{"formula": "Al₂Ga₅As₇", "sg": "Cm", "xc": "PBEsol", "lattice constant a [Å]": 6.967, "b lattice parameter [Å]": 4.022, "unit-cell edge length c [Å]": 23.09}
{"formula": "ordered InTe₀.₂₅Se₀.₅S₀.₂₅", "sg": "P3m1", "case": "phosphorus substitutional on selenium (P(Se)) (site 2 of 2), dopant: P, 25%", "xc": "PBE+D3(BJ)", "lattice constant a [Å]": 4.074, "unit-cell edge length c [Å]": 16.42, "mean distance between the dopant and its 3 nearest neighbours [Å]": 2.498, "atomic volume change ΔΩ/Ω0 [%]": -1.092}
{"formula": "ordered Bi₂S₁.₅Se₁.₅", "case": "nanosheet", "xc": "rVV10", "lattice constant a [Å]": 4.112, "b lattice parameter [Å]": 11.36, "average nearest-neighbor distance ⟨dNN⟩ [Å]": 2.757, "thickness d from the bottommost to the topmost atom [Å]": 11.22, "average distance between Bi and its 3 nearest neighbours [Å]": 2.790}
{"formula": "Fe2Co6NiSi3", "sg": "P-3m1", "case": "Ge substituting for Si (14-fold site), 11.1% Ge", "xc": "PBEsol", "lattice constant a [Å]": 3.911, "unit-cell edge length c [Å]": 9.624, "mean distance between the dopant and its 14 nearest neighbours [Å]": 2.582, "atomic volume change ΔΩ/Ω0 [%]": 0.548}
{"formula": "SnCdPSb", "sg": "R3m", "case": "selenium substitutional on phosphorus (Se(P)), 1 out of 7", "xc": "PBEsol", "lattice constant a [Å]": 4.375, "unit-cell edge length c [Å]": 21.50, "mean distance between the dopant and its 4 nearest neighbours [Å]": 2.720, "atomic volume change ΔΩ/Ω0 [%]": 1.410}
{"formula": "monoclinic HfO₂", "case": "copper substitutional on hafnium (Cu(Hf)), 1 out of 8", "xc": "PBEsol", "lattice constant a [Å]": 5.089, "b lattice parameter [Å]": 5.121, "unit-cell edge length c [Å]": 5.277, "mean distance between the dopant and its 7 nearest neighbours [Å]": 2.132, "atomic volume change ΔΩ/Ω0 [%]": -0.933}
{"formula": "NbTa₂N₃", "sg": "P6̄2c", "xc": "PBE", "lattice constant a [Å]": 5.229, "unit-cell edge length c [Å]": 5.845, "mass density [g/cm^3]": 11.92, "average nearest-neighbor distance ⟨dNN⟩ [Å]": 2.088, "separation of the closest pair of atoms [Å]": 2.043}
{"formula": "CdZnO2", "sg": "P3m1", "xc": "PBE", "lattice constant a [Å]": 3.443, "unit-cell edge length c [Å]": 5.702, "mass density [g/cm^3]": 5.951, "average nearest-neighbor distance ⟨dNN⟩ [Å]": 2.050, "separation of the closest pair of atoms [Å]": 1.969}